In2Ga4Te5Se (Cm), -1.5% biaxial strain in the (010) plane; HSE06+D3; maximum first-shell Se–neighbour separation r_max: 2.657 Å; lattice strain Δd/d_0 of the (010) planes: 0.644 %
C2 N2 Se1 (Cmce, No. 64), P = 6 GPa; r²SCAN+D3(BJ); maximum first-shell Se–neighbour separation r_max: 1.839 Å; volume strain ε_V: -23.33 %